DFT results

crystal; space group; case; functional; volume [Å³/atom]
TaMo2; P4/mmm; -; PBEsol; 16.0
SrCa₂O₃; P-3m1, no. 164; at 6 GPa; PBEsol; 14.0
TiPtNiZn; F222, no. 22; -; LDA; 13.0
LuAl; Pm-3m, no. 221; -1.6% strain applied along the [001] axis; SevenNet-l3i5 (machine-learned potential); 21.8